Simulation summary

Formula  Space group  System  Functional  Result
Pd<sub>2</sub>Co<sub>5</sub>  C2/m  (001) facet, 15.1 Å film  DFT (PBEsol)  surface energy 2.05 J/m^2
Al<sub>2</sub>SiSe  I-42d  (110) facet, 4.0 Å film  r2SCAN+D3(BJ)  VBM depth below vacuum 5.44 eV